First-principles data

transition-state theory on rev-vdW-DF2//r2SCAN+rVV10 (no better than guessing on published processes) run on Ru(0001) (clean) vs. a-SiO2 (4.1 OH nm⁻²), initial uptake of (1,3-cyclohexadiene)(p-cymene)ruthenium after the inhibitor acetic acid (100 Pa; a full layer wherever it stays), P_prec = 10 Pa (remark: this method missed its lab check on sticking probabilities; first steps on ideal surfaces, not a film's selectivity; one patch of a glass that a learned potential made; the limits are for a further step that takes 1 s or no time; the slab has a lower form; this approach missed its lab check on selectivity; uptake on Ru(0001) is rough; uptake on SiO2 may be too low) finished: lower bound on the orders of magnitude by which uptake is faster on Ru(0001) than on SiO2 at 150 °C = -15.8, upper limit of log10 of the uptake rate on Ru(0001) over that on SiO2 at 150 °C = -3.9